Simulation summary

Crystal	Space group	Functional	Unit cell dimension a [angstrom]	c lattice constant [angstrom]
BaCr2Fe2O7	R32	PBE+U	5.669	25.69